DFT-LDA gives Fe₅Ga in Cmmm (+1.6% equibiaxial strain in (001)) a density of states within about 0.2 eV of the Fermi energy of 0.986 states/eV per atom, a spin polarisation in the vicinity of the Fermi level of -18.66 % and a maximum local spin moment of 2.345 μB.
r2SCAN+SOC gives HfSn₃Zr₄N₂ in Fmmm a density of states within about 0.2 eV of the Fermi energy of 0.668 states/eV per atom.
MACE-MPA-0 (machine-learned potential) gives PbTiO₃ in Imma an E_form of -2.4 eV atom⁻¹. As measured, PbTiO3 (distorted CaTiO3 type, P4mm) has a formation enthalpy of -286.5 kcal/mol (298 K).
GGA-PBEsol predicts that CuGaSnTe₄ in I4̄ has a frequency of the lowest Γ-point optical mode (negative values denote imaginary frequencies) of 50.48 cm^-1.